Simulation summary

At the r2SCAN+rVV10 level, monoclinic Bi$_{2}$IrVTe$_{6}$ (bismuth iridium vanadium telluride) [Pc] shows a mean atomic volume of 28.9 Å3/atom. At the DFT-r2SCAN level, hexagonal TaSi$_{2}$N$_{4}$ [P6$_{3}$/mmc] shows a mean atomic volume of 10.8 Å3/atom. At the r2SCAN+rVV10 level, orthorhombic TlInSiF$_{6}$ [Cmme] shows a mean atomic volume of 15.9 Å3/atom. According to r2SCAN+U, SrGdMnCrO6 [P21] has a mean atomic volume of 11.1 Å3/atom.